First-principles data

TaHf5C2 [P3m1] / r2SCAN / density of electronic states g(E) within roughly 0.4 eV on either side of the Fermi level: 0.696 states/eV per atom
Ba2MgAu3Ge4 [P-4m2], Ga substituting for Ge (site 1 of 3), 1 in 16 / r2SCAN / unit cell dimension a: 4.570 angstrom / lattice constant c: 11.04 angstrom / ⟨d⟩ from the doped site to its 4 NNs: 2.652 angstrom / change in cell volume per atom: -0.030 %
ThCr2Si2-type Ru2BaAs2, (101) slab, 11.8 Å film / PBEsol / surface energy γ: 1.4 J/m²
Ca2Ge3O8 [C2/m] / LDA (remark: doubtful: it includes the strain energy of another functional's geometry) / formation energy: -2.6 eV/atom
W3Ta5 [P4/mmm], (110) slab, 11.4 Å film / r2SCAN / density of electronic states g(E) within roughly 0.2 eV on either side of the Fermi level: 0.829 states/eV per atom
RuPdF6 [R-3] / PBEsol / single-crystal elastic constant C44: 37.97 GPa / maximum spin magnetic moment on a single atom: 1.047 μB / Poisson's ratio νH in the Hill approximation: 0.246 / longitudinal wave velocity of the polycrystalline aggregate: 3.566 km s⁻¹ / vt (polycrystal): 2.070 km s⁻¹ / ΘD (elastic): 292.3 K
Sc7Y7Te2Se12 [P1], close pair / r²SCAN+SOC / density of electronic states g(E) within roughly 0.4 eV on either side of the Fermi level: 0.559 states/eV per atom
In2Ti6N [Fm-3m] / r2SCAN / density of electronic states g(E) within roughly 0.2 eV on either side of the Fermi level: 1.363 states/eV per atom